Calculated properties

At the DFT (r2SCAN) level, Mg substituting for Cu at the Σ5 (310)[001] symmetric tilt grain boundary in θ-CuAl2 (substituting for Cu 2.0 Å from the boundary plane, one solute atom per 0.91 nm²) (remark: not checked against measurements) shows a segregation energy from a substitutional site in bulk CuAl2 (negative if bound) of -0.21 eV.